Calculations on the N–vacancy complex (N<sub>O</sub>–V<sub>In</sub>) in ZnGaInO<sub>4</sub> (P2/m) (ordered alloy) with HSE06 hybrid DFT yield a binding energy E<sub>b</sub> (E<sub>F</sub> at the CBM, > 0 is attractive) of -1.06 eV.